Cd3Hg2S4Te (Imm2) (-1.5% biaxial strain in the (100) plane) was studied in r2SCAN, where its first-shell Hg bond distance (max.) equals 2.780 Å and its relative change in the (100) interplanar spacing equals 1.529 %. Within PBEsol, Zn6SeS5 (No. 189) (remark: doubtful: the gap is so narrow that the bands may be crossed or inverted) is found to have a computed E_gap of 0.14 eV. Na2ThBr6 (No. 162) was studied in DD-RSH-CAM, where its computed E_gap equals 6.97 eV. Cd3Zn3S2Te4 (No. 8) (biaxially strained by +1% in the (001) plane) was studied in LC-ωPBE, where its computed E_gap equals 5.92 eV.